Compound & Space group & Case & Method & Remark & Result \\
\hline
nickel(II) telluride & - & slab cut parallel to the (10-10) plane, about 14 Å thick, with Se for the outermost Te & PBE+D2 & - & average DOS within approximately ±0.2 eV of the Fermi level 0.632 states/eV per atom \\
Cd2SeTe & P3m1 & Bi substituting for Te, 1 in 9 & PBE & doubtful: it includes the strain energy of another functional's geometry & substitution energy 1.8 eV \\